Q: What does r2SCAN+rVV10 give for the reaction [C6H13S]* + MoCl5 → Cl* + [C6H13S]MoCl4* at a full inhibitor layer of hexanethiol (bound by HexSH → C6H13S* + ½ H2; 5.9 per nm²), less one molecule per cell, on clean Mo(110) surface (1.54 nm² cell) (remark: not checked against measurements; the reference layer relaxed to a lower form; the top may be a constrained point on the way into the layer)?
A: The apparent barrier (transition state vs. separated reactants) is -0.91 eV.

Task: estimate the optB88-vdW//r2SCAN+rVV10 result for the reaction LaCp3 → C15H14La* + H* (by C-H scission; LaCp3 = tris(cyclopentadienyl)lanthanum) at a full inhibitor layer of aniline (bound by aniline → C6H6N* + ½ H2; 2.7 per nm²), less one molecule per cell, on clean W(110) surface (1.48 nm² cell) (remark: not checked against measurements).
Answer: apparent barrier (transition state vs. separated reactants) -1.24 eV, reaction barrier from the adsorbed state 0.36 eV, change in transition-state energy on inhibition, inhibited minus uninhibited, most favourable site on each surface 1.47 eV and reaction energy to the adsorbed products, relative to the separated reactants -2.23 eV

Q: What does HSE06-D3(BJ)//r2SCAN+rVV10 give for the reaction O-H* + Hf(NMe2)4 → O-Hf(NMe2)3* + HNMe2 (Hf(NMe2)4 = tetrakis(dimethylamido)hafnium) at a full inhibitor layer of bis(dimethylamino)dimethylsilane (bound by SiMe2(NMe2)2 + H* → SiC4H12N* + C2H7N; 2.8 per nm²), less one molecule per cell, on native cobalt oxide, modelled as wurtzite CoO(0001) with 5.7 bridging OH/nm² (1.40 nm² cell) (remark: not checked against measurements; from a constrained structure, not a true saddle)?
A: The apparent barrier (transition state vs. separated reactants) is -0.25 eV and the reaction barrier from the adsorbed state is 0.60 eV.

Task: estimate the r2SCAN+rVV10 result for the reaction Hf(NMe2)4 → Hf(NMe2)3* + NMe2* (Hf(NMe2)4 = tetrakis(dimethylamido)hafnium) at a full inhibitor layer of octylphosphonic acid (bound by OctPO3H2 → PC8H18O3* + ½ H2; 5.7 per nm²) on clean Ru(0001) surface (1.57 nm² cell) (remark: not checked against measurements; a structure isn't fully relaxed; a surface atom is drawn up, over an unknown barrier; from a constrained structure, not a true saddle).
Answer: apparent barrier (transition state vs. separated reactants) 6.79 eV, reaction barrier from the adsorbed state 7.36 eV and change in transition-state energy on inhibition, inhibited minus uninhibited, most favourable site on each surface 9.99 eV

Task: estimate the optB88-vdW//r2SCAN+rVV10 result for the reaction HfCp(NMe2)3 → C11H22HfN3* + H* (by C-H scission; HfCp(NMe2)3 = (cyclopentadienyl)tris(dimethylamido)hafnium) at a full inhibitor layer of butyltrihydroxysilane (bound by Si(nBu)(OH)3 → SiC4H11O3* + ½ H2; 5.4 per nm²), less one molecule per cell, on clean Cu(111) surface (1.48 nm² cell) (remark: not checked against measurements; a surface atom is drawn up, over an unknown barrier; from a constrained structure, not a true saddle; the inhibitors move aside, over an unknown barrier; the reference layer relaxed to a lower form).
Answer: apparent barrier (transition state vs. separated reactants) 2.62 eV, reaction barrier from the adsorbed state 3.40 eV and change in transition-state energy on inhibition, inhibited minus uninhibited, most favourable site on each surface 3.15 eV

Q: What does r2SCAN+rVV10 give for the reaction [C6H5N]H* + Hf(NMe2)4 → [C6H5N]Hf(NMe2)3* + HNMe2 (Hf(NMe2)4 = tetrakis(dimethylamido)hafnium) at a full inhibitor layer of aniline (bound by aniline + OH* → C6H6N* + H2O; 4.6 per nm²), less one molecule per cell, on m-HfO$_2$($\bar{1}$11) with surface hydroxyls present as bridging OH (2.3 nm⁻²) and terminal OH (2.3 nm⁻²) (1.31 nm² cell) (remark: not checked against measurements; from a constrained structure, not a true saddle)?
A: The apparent barrier (transition state vs. separated reactants) is 3.14 eV and the reaction barrier from the adsorbed state is 3.89 eV.

Q: What does optB88-vdW//r2SCAN+rVV10 give for the reaction Hf(NMe2)4 → Hf(NMe2)3* + NMe2* (Hf(NMe2)4 = tetrakis(dimethylamido)hafnium) on hydroxyl-covered hexagonal La$_2$O$_3$(0001) (OH coverage 10.0 nm⁻²) (1.20 nm² cell) (remark: r2SCAN+rVV10 missed its lab check on barriers; a lower path may exist; the slab has a lower form; the surface has many forms, and lower ones may exist)?
A: The apparent barrier (transition state vs. separated reactants) is -0.66 eV.

Q: What does optB88-vdW//r2SCAN+rVV10 give for the reaction O-[C3H9Si]* + Mo(MeCp)(CO)2(NO) → O-Mo(CO)2(NO)* + [C3H9Si]MeCp (Mo(MeCp)(CO)2(NO) = dicarbonyl(methylcyclopentadienyl)(nitrosyl)molybdenum) at a full inhibitor layer of (dimethylamino)trimethylsilane (bound by SiMe3(NMe2) + H* → SiC3H9* + C2H7N; 2.8 per nm²), less one molecule per cell, on a-SiO$_2$ (4.1 OH/nm²) (1.45 nm² cell) (remark: not checked against measurements; a higher saddle may lie on the way; an unconfirmed saddle; one patch of a glass that a learned potential made; the slab has a lower form)?
A: The apparent barrier (transition state vs. separated reactants) is 2.77 eV and the reaction barrier from the adsorbed state is 3.72 eV.